Task: estimate the r²SCAN+rVV10 result for C16H13BrN2O5Pd [No. 2].
Answer: N 2p electron count per atom (filled states) 3.5, band center ε_2p − E_VBM of occupied N states -5.51 eV, H 1s electron count per atom (filled states) 0.7, band center ε_1s − E_VBM of occupied H states -5.99 eV, Pd 4d electron count per atom (filled states) 8.8 and band center ε_4d − E_VBM of occupied Pd states -1.90 eV

Task: estimate the r²SCAN result for RbPdPu2S4 [No. 63].
Answer: Rb 4p electron count per atom (filled states) 6.0, occupied Rb 4p band centre relative to EF -11.07 eV, Pd 4d electron count per atom (filled states) 9.1, occupied Pd 4d band centre relative to EF -2.62 eV, Pu 6d electron count per atom (filled states) 2.1 and Pu 5f electron count per atom (filled states) 5.3

Task: estimate the r²SCAN+rVV10 result for C12H8AgF3N2O4S [No. 2].
Answer: N 2p electron count per atom (filled states) 3.6, band center ε_2p − E_VBM of occupied N states -4.91 eV, H 1s electron count per atom (filled states) 0.7, band center ε_1s − E_VBM of occupied H states -6.26 eV, S 3p electron count per atom (filled states) 1.4 and band center ε_3p − E_VBM of occupied S states -6.89 eV

Q: What does r²SCAN give for La3Pd3Al [No. 63]?
A: The Al 3p electron count per atom (filled states) is 2.1 and the occupied Al 3p band centre relative to EF is -2.16 eV.

Task: estimate the r²SCAN+rVV10 result for BaCeCuTeS2 [No. 63].
Answer: Ba 5p electron count per atom (filled states) 6.0, band center ε_5p − E_VBM of occupied Ba states -13.90 eV, Ce 5d electron count per atom (filled states) 1.8, Ce 4f electron count per atom (filled states) 1.3, band center ε_4f − E_VBM of occupied Ce states -0.23 eV and Cu 3d electron count per atom (filled states) 9.8

Q: What does r²SCAN give for MnRu4Al5 [No. 123]?
A: The Mn 3d electron count per atom (filled states) is 5.7, the occupied Mn 3d band centre relative to EF is -3.16 eV, the Ru 4d electron count per atom (filled states) is 7.6, the occupied Ru 4d band centre relative to EF is -2.18 eV, the Al 3p electron count per atom (filled states) is 2.1 and the occupied Al 3p band centre relative to EF is -3.75 eV.

Task: estimate the r²SCAN result for TaVRu [No. 129].
Answer: Ta 5d electron count per atom (filled states) 3.9, occupied Ta 5d band centre relative to EF -3.03 eV, V 3d electron count per atom (filled states) 3.9, occupied V 3d band centre relative to EF -2.08 eV, Ru 4d electron count per atom (filled states) 7.3 and occupied Ru 4d band centre relative to EF -3.41 eV

Task: estimate the r²SCAN result for CaIn2GaSn [No. 63].
Answer: Ga 4p electron count per atom (filled states) 1.9, occupied Ga 4p band centre relative to EF -2.99 eV, Sn 5s electron count per atom (filled states) 1.6, occupied Sn 5s band centre relative to EF -6.85 eV, Sn 5p electron count per atom (filled states) 2.8 and occupied Sn 5p band centre relative to EF -2.58 eV